Simulation summary

r2SCAN+SOC gives orthorhombic Al₃CuRu₂ (No. 51) a formation energy of -0.61 eV per atom.
MACE-MPA-0 (machine-learned potential) predicts that hexagonal MnSn₂Y₆ (No. 189) has a formation energy of -0.39 eV per atom.